TaSeS (space group P3m1) / DFT (LDA) (remark: doubtful: it includes the strain energy of another functional's geometry) / ΔH_mix relative to TaSe₂ (P-3m1) and TaS₂ (P-3m1) 2.930 meV per atom